DFT results

compound  symmetry  system  method  result
YRu2Si2  I4/mmm  neutral Ru vacancy, 25-atom cell  GGA-PBEsol  density of electronic states g(E) within roughly 0.4 eV on either side of the Fermi level 0.556 states/eV per atom
TaNbW2S8  -  sheet  r²SCAN  density of electronic states g(E) within roughly 0.4 eV on either side of the Fermi level 0.374 states/eV per atom
Fe2CoPd  P4/mmm  -  r²SCAN  density of electronic states g(E) within roughly 0.4 eV on either side of the Fermi level 0.544 states/eV per atom; spin polarisation near the Fermi level -56.39 %; largest atomic spin magnetic moment 3.179 μB
triclinic Hf3N4Ti  P-1  point defect Mo_Hf (site 2 of 2), +1.5% biaxial strain in the (010) plane (cubic {110}), 1 in 12 substituted  r²SCAN  density of electronic states g(E) within roughly 0.4 eV on either side of the Fermi level 0.372 states/eV per atom
monoclinic Ge3Ni2Pt2Si  Pm  -  r2SCAN+rVV10  density of electronic states g(E) within roughly 0.4 eV on either side of the Fermi level 0.317 states/eV per atom
A15 Mo3Si  Pm-3n  As substituting for Si, 1 in 8  GGA-PBE  density of electronic states g(E) within roughly 0.4 eV on either side of the Fermi level 0.492 states/eV per atom
monoclinic GeSiW  Cm  -  GGA-PBE  density of electronic states g(E) within roughly 0.4 eV on either side of the Fermi level 0.211 states/eV per atom
rhombohedral CaLi4MgSi2  R3m  point defect Ca_Li^× (next to 3 Li and 3 Si), periodic cell with 32 atoms  r²SCAN  density of electronic states g(E) within roughly 0.4 eV on either side of the Fermi level 0.144 states/eV per atom